Crystal & Symmetry & Case & Method & Energy of formation [eV] \\
\hline
ordered Al$_{0.25}$In$_{0.75}$P & P$\bar{4}$3m & V$_{\mathrm{In}}^{0}$, 32-atom supercell, referenced to the pure elements & SevenNet-l3i5+D3(BJ) (machine-learned potential) & 3.30 \\